compound & space group & case & functional & result \\
\hline
KCuTe & No. 194 & - & DFT-r2SCAN & density ρ 4.46 g/cm³; energy above the lowest-energy combination of other phases -6 meV/atom; atomisation energy per atom 3.05 eV per atom \\
V$_3$MnO & No. 221 & no spin & DFT-r2SCAN & density ρ 6.53 g/cm³; atomisation energy per atom 4.59 eV per atom; density of states at the Fermi level 1.483 per eV per atom \\
Nb$_{12}$WMn$_3$ & No. 202 & - & DFT-r2SCAN & bulk elastic modulus 166 GPa \\
CaGaSb2 & Pmc21 & - & DFT-r2SCAN & volume per atom 29.5 Å³/atom \\
Zn$_3$Fe$_2$GeS$_8$ & No. 114 & - & DFT-r2SCAN & bulk elastic modulus 46 GPa \\
olivine-type MgCoSiO$_4$ & - & - & r2SCAN+U & volume per atom 10.5 Å³/atom \\
KSr$_9$Ti$_6$V$_4$N$_{20}$ & No. 1 & - & DFT-r2SCAN & volume per atom 14.2 Å³/atom \\
FeCo$_3$ & No. 187 & - & OFR2 & magnetization M 1.84 μB/atom \\
CsSrBr3 & Pnma & - & diffusion Monte Carlo on cohesion (with LDA's fixed nodes, against r2SCAN) & DMC correction to the cohesive energy 0.09 eV per atom \\
YCo2NiZn2 & Cmmm & double counting: fixed, bands: r2scan, kelvin: 600 & r2SCAN+DMFT at 600 K with a fixed double counting, paramagnetic & gap in the paramagnetic DMFT spectral function 0.0 eV; largest long-lived local moment along one axis in paramagnetic DMFT 0.50 μB; maximum DMFT instantaneous local moment √⟨m_z²⟩ 1.42 μB \\
MoSe3 & C2 & - & r2SCAN+rVV10 & magnetization M 0.00 μB/atom \\
CoMnO$_3$(OH) & No. 7 & - & r2SCAN+rVV10 & formation energy per atom -1.60 eV per atom \\